{"formula": "Ti3InC2", "sg": "P6_3/mmc, #194", "xc": "r2SCAN", "free-carrier plasma frequency [eV]": 3.47, "root-mean-square Fermi velocity [×10⁵ m/s]": 4.69, "interconnect figure of merit ρλ [×10⁻¹⁶ Ω m²]": 19.8, "lowest plasma frequency ω_p [eV]": 2.03, "maximum plasma frequency [eV]": 4.00, "ρλ along the most favorable axis [×10⁻¹⁶ Ω m²]": 15.1}
{"formula": "AuZnAl", "sg": "F-43m, #216", "xc": "r2SCAN", "free-carrier plasma frequency [eV]": 8.81, "root-mean-square Fermi velocity [×10⁵ m/s]": 12.8, "interconnect figure of merit ρλ [×10⁻¹⁶ Ω m²]": 8.31}
{"formula": "Au2F", "sg": "C2", "xc": "r2SCAN", "free-carrier plasma frequency [eV]": 5.21, "root-mean-square Fermi velocity [×10⁵ m/s]": 7.86, "interconnect figure of merit ρλ [×10⁻¹⁶ Ω m²]": 17.3, "lowest plasma frequency ω_p [eV]": 2.53, "maximum plasma frequency [eV]": 6.32, "ρλ along the most favorable axis [×10⁻¹⁶ Ω m²]": 12.3}
{"formula": "La4SnAs2Se", "sg": "P2/m, #10", "xc": "r2SCAN+rVV10", "free-carrier plasma frequency [eV]": 1.76, "root-mean-square Fermi velocity [×10⁵ m/s]": 4.45, "interconnect figure of merit ρλ [×10⁻¹⁶ Ω m²]": 73.8, "lowest plasma frequency ω_p [eV]": 1.41, "maximum plasma frequency [eV]": 2.02, "ρλ along the most favorable axis [×10⁻¹⁶ Ω m²]": 54.2}